Computed values

formula & theory & lattice constant a [Å] & theoretical density [g/cm³] & mean nearest-neighbour distance [Å] & average distance between Ti and its 6 nearest neighbours [Å] & experimental value \\
\hline
cubic TiSrO$_{3}$ & DFT (PBEsol) & 3.893 & 5.164 & 2.108 & 1.946 & a = 3.905 Å, density 5.117 g/cm³ (single crystal) \\